Computed values

Q: What does r²SCAN with HSE06's shift give for a-(Ta₂O₅)₀.₂₁₅(ZrO₂)₀.₄₁₆(Y₂O₃)₀.₁₂₈(HfO₂)₀.₂₄₂ (remark: a learned potential made the glass)?
A: The theoretical Tauc gap is 4.89 eV and the refractive index at 633 nm is 2.127.

Q: What does r²SCAN with HSE06's shift give for a-(Ta₂O₅)₀.₃₃₃(PbO)₀.₄(TiO₂)₀.₂₆₇ (remark: a learned potential made the glass)?
A: The theoretical Tauc gap is 3.89 eV.

Task: estimate the r²SCAN with HSE06's shift result for a-(B₂O₃)₀.₂₇₄(SiO₂)₀.₄₀₈(ZnO)₀.₃₁₈ (remark: a learned potential made the glass).
Answer: theoretical Tauc gap 5.07 eV and refractive index at 633 nm 1.567

Q: What does r²SCAN with HSE06's shift give for a-Si₀.₅₃B₀.₄₇O₁.₅₁₃N₀.₁₆₈ (remark: a learned potential made the glass)?
A: The theoretical Tauc gap is 6.33 eV and the refractive index at 633 nm is 1.515.

Q: What does r²SCAN with HSE06's shift give for amorphous Zr50Pb30Ti20 oxide (remark: a learned potential made the glass)?
A: The theoretical Tauc gap is 3.86 eV and the refractive index at 633 nm is 2.256.

Q: What does r²SCAN with HSE06's shift give for amorphous Si41Y32Al27 oxynitride with 20% N (remark: a learned potential made the glass)?
A: The theoretical Tauc gap is 5.24 eV and the refractive index at 633 nm is 1.810.

Task: estimate the r²SCAN with HSE06's shift result for a-B₀.₄₄Si₀.₃Al₀.₂₆O₁.₁₃₉N₀.₃₄ (remark: a learned potential made the glass).
Answer: theoretical Tauc gap 5.88 eV and refractive index at 633 nm 1.627

Task: estimate the r²SCAN with HSE06's shift result for a-(La₂O₃)₀.₆(TiO₂)₀.₄ (remark: a learned potential made the glass).
Answer: theoretical Tauc gap 4.72 eV and refractive index at 633 nm 2.105

Q: What does r²SCAN with HSE06's shift give for a-Ge₁₉Te₇₂S₉ (remark: a learned potential made the glass; this method failed a lab check: Tauc gap, between like materials)?
A: The theoretical Tauc gap is 0.765 eV.

Q: What does r²SCAN with HSE06's shift give for a-La₀.₇₄Zr₀.₂₆O₁.₂₈₉N₀.₂₂₇ (remark: a learned potential made the glass)?
A: The theoretical Tauc gap is 3.57 eV and the refractive index at 633 nm is 2.200.

Task: estimate the r²SCAN with HSE06's shift result for a-Ge₂₀Te₃₉Se₄₁ (remark: a learned potential made the glass; this method failed a lab check: Tauc gap, between like materials).
Answer: theoretical Tauc gap 0.944 eV

Q: What does r²SCAN with HSE06's shift give for amorphous Ge27In20Se36Te17 (remark: a learned potential made the glass; this method failed a lab check: Tauc gap, between like materials)?
A: The theoretical Tauc gap is 0.724 eV.

Task: estimate the r²SCAN with HSE06's shift result for amorphous Zr61Ti39 oxide (remark: a learned potential made the glass).
Answer: theoretical Tauc gap 4.30 eV and refractive index at 633 nm 2.279

Q: What does r²SCAN with HSE06's shift give for a-(ZnO)₀.₄₁₇(SiO₂)₀.₂₉₉(WO₃)₀.₂₁₄(Ga₂O₃)₀.₀₇ (remark: a learned potential made the glass)?
A: The theoretical Tauc gap is 4.33 eV and the refractive index at 633 nm is 1.756.

Task: estimate the r²SCAN with HSE06's shift result for a-(ZnO)₀.₅₉(SiO₂)₀.₂₁(WO₃)₀.₂ (remark: a learned potential made the glass).
Answer: theoretical Tauc gap 3.98 eV and refractive index at 633 nm 1.869

Q: What does r²SCAN with HSE06's shift give for a-Sn₆Ge₄₃Sb₂₀S₃₁ (remark: a learned potential made the glass; this method failed a lab check: Tauc gap, between like materials)?
A: The theoretical Tauc gap is 0.399 eV.

Q: What does r²SCAN with HSE06's shift give for amorphous Si82P18 oxide (remark: a learned potential made the glass)?
A: The theoretical Tauc gap is 7.85 eV and the refractive index at 633 nm is 1.483.

Q: What does r²SCAN with HSE06's shift give for a-Sb₄₀Se₃₈S₂₂ (remark: a learned potential made the glass; this method failed a lab check: Tauc gap, between like materials)?
A: The theoretical Tauc gap is 1.55 eV.

Q: What does r²SCAN with HSE06's shift give for a-(Ta₂O₅)₀.₅₃₃(Bi₂O₃)₀.₂₅₇(La₂O₃)₀.₁₁₄(GeO₂)₀.₀₉₅ (remark: a learned potential made the glass)?
A: The theoretical Tauc gap is 4.13 eV and the refractive index at 633 nm is 2.140.

Task: estimate the r²SCAN with HSE06's shift result for a-Hf₀.₅Si₀.₅O₀.₈N₀.₈ (remark: a learned potential made the glass).
Answer: theoretical Tauc gap 3.75 eV and refractive index at 633 nm 2.153

Task: estimate the r²SCAN with HSE06's shift result for a-Si₁₁As₆Se₈₃ (remark: a learned potential made the glass; this method failed a lab check: Tauc gap, between like materials).
Answer: theoretical Tauc gap 1.81 eV

Task: estimate the r²SCAN with HSE06's shift result for a-As₄₂Te₅₈ (remark: a learned potential made the glass; this method failed a lab check: Tauc gap, between like materials).
Answer: theoretical Tauc gap 0.603 eV

Task: estimate the r²SCAN with HSE06's shift result for a-Si₀.₅₇B₀.₃₁Al₀.₁₂O₁.₄₁₁N₀.₂₄₉ (remark: a learned potential made the glass).
Answer: theoretical Tauc gap 6.04 eV and refractive index at 633 nm 1.557

Q: What does r²SCAN with HSE06's shift give for a-(SiO₂)₀.₈₁₇(B₂O₃)₀.₁₂₄(P₂O₅)₀.₀₅₉ (remark: a learned potential made the glass)?
A: The theoretical Tauc gap is 7.95 eV and the refractive index at 633 nm is 1.468.